Computed values

crystal & space group & system & theory & remark & 1D effective phonon energy ħΩ, charge +2, +2/+1 CCD [meV] & reorganization energy in charge state +1, from the optimized geometry of charge state +2 [eV] & HR factor, q = +1, starting at the q = +2 geometry & 1D effective phonon energy ħΩ, charge +1, +2/+1 CCD [meV] \\
\hline
monoclinic GaInO4Zn & P2/m, monoclinic & Zn-site vacancy next to N replacing O (VZn–NO), cation-ordered model, O sublattice site surrounded by 2 Ga + 2 Zn at 1.99 Å on average, spin moment 1 μB at charge +2 and 2 μB at charge +1, higher-energy local minimum at charge +2 & DFT (r2SCAN) & the same atoms are lower as another defect; such values missed their lab check & 20 & 1.44 & 53 & 24 \\